According to HSE, CoNi7 intermetallic [Fm-3m, no. 225] (lattice parameters set to CoIr7 values) has a lowest zone-centre optic mode frequency (negative when imaginary) of 94.08 cm-1. According to HSE12s, VWAuPt [Pmmm] (on the lattice of VWRhPt) has a DOS within ~0.2 eV of EF of 0.712 states/eV per atom and a Fermi-surface average of vF of 3.914 10⁵ m/s. According to PET-OMat-S (machine-learned potential), Sr4GeS5 [I4, no. 79] has a mean atomic volume of 27 Å³ per atom. According to GGA-PBEsol, InGaPAs [P3m1, no. 156] (under biaxial strain of +0.8% in the (10-10) plane) has a calculated band gap Eg of 0.0 eV.